Simulation summary

Formula & Case & Theory & Remark & Built-in voltage (top electron barrier minus bottom, at zero displacement field) [V] \\
\hline
short-circuited Mo(110)/Pca2_1-Hf₀.₅Zr₀.₅O₂(001)/Mo(110) heterostructure & 8 cation layers thick, ordered alloy, bcc Mo strained to match the film, abrupt single-domain model, polarization referenced to cubic fluorite, 1/2 O added per outermost cation at the top interface & PBEsol on r²SCAN+rVV10 geometries & not checked against measurements; such voltages were far off in lab checks, mostly with the wrong sign & -0.03 \\